At the unimolecular rate theory on r²SCAN-D4//PBE0-D3(BJ) level, gaseous CuCl (10 Pa in 100 Pa of N2) (remark: the same calculation in ωB97M-V missed its lab check on main-group rates; the vapour is mostly oligomers, which may decompose faster; faster routes may be missing) shows a log10 of an upper bound on the total one-step unimolecular decomposition rate by way of monomers in s⁻¹ (100 °C) of -65.8, a log10 of an upper bound on the total one-step unimolecular decomposition rate by way of monomers in s⁻¹ (200 °C) of -48.6, a log10 of an upper bound on the total one-step unimolecular decomposition rate by way of monomers in s⁻¹ (300 °C) of -37.5 and a log10 of an upper bound on the total one-step unimolecular decomposition rate by way of monomers in s⁻¹ (400 °C) of -29.8. According to unimolecular rate theory on ωB97M(2)//PBE0-D3(BJ), gaseous RuF5 (10 Pa in 100 Pa of N2) (remark: the same calculation in ωB97M-V missed its lab check on main-group rates; the vapour is mostly oligomers, which may decompose faster; faster routes may be missing) has a log10 of an upper bound on the total one-step unimolecular decomposition rate by way of monomers in s⁻¹ (100 °C) of -25.4, a log10 of an upper bound on the total one-step unimolecular decomposition rate by way of monomers in s⁻¹ (200 °C) of -15.0, a log10 of an upper bound on the total one-step unimolecular decomposition rate by way of monomers in s⁻¹ (300 °C) of -8.5, a log10 of an upper bound on the total one-step unimolecular decomposition rate by way of monomers in s⁻¹ (400 °C) of -4.1 and a temperature at which an upper bound on the total one-step unimolecular decomposition rate by way of monomers reaches 0.01 s⁻¹ of 480 °C.